Calculated properties

compound  case  functional  remark  quadrupole coupling C_Q of ⁷¹Ga [MHz]  field-gradient asymmetry η
amorphous InGaZnO₄ generated with a cooling rate of 270 K/ps  Ga atom (neighbours O at 1.85, 1.89, 1.95 and 2.03 Å; H at 1.74 Å; nearest metal Ga at 2.88 Å; 1.74 Å from the defect) at an O vacancy holding two H (charge 0; as two H on metals; the missing O was bonded to 2 In and 2 Ga; nearest metals Ga at 1.8 Å, In at 2.1 Å, Ga at 2.4 Å, In at 2.5 Å and In at 3.6 Å)  LAK on r2SCAN geometries  such values missed their lab check; a learned potential made the glass  -5.5  0.84
amorphous Ga₂O₃  Ga atom (bonded to 5 O; 2.80 Å from the defect) at interstitial H (charge -1; as H on metal; nearest metals Ga at 1.6 Å, Ga at 2.1 Å, Ga at 2.8 Å, Ga at 2.8 Å and Ga at 3.5 Å)  DFT-r2SCAN  such values missed their lab check; a learned potential made the glass; usually not the lowest form at this charge  -16.3  0.65